## In₄GaAs₃Sb₂ (space group #160), (11-20) surface plane, 6.6 Å slab
DFT-LDA results
electron affinity: 4.61 eV